Calculated properties

orthorhombic boron nitride [Fmm2] (-2% uniaxial deformation along [001]) was studied in GW (G0W0 from PBEsol), where its computed band-gap energy equals 5.08 eV. In experiments on unstrained BN (h-BN, P63/mmc), the band gap is 6.1 eV. Within MACE-MPA-0 (machine-learned potential), monoclinic Rh-Cu-Al compound RhCu₃Al₈ [C2] ((001) plane strained biaxially by +2.4%) is found to have a strain energy E_s of 8.586 meV/atom and an avg. in-plane stress (+ = tension) of 3.657 GPa.